First-principles data

* Be4Nb4N7 (P63/m): r²SCAN elastic shear modulus 203 GPa, modulus of elasticity 488 GPa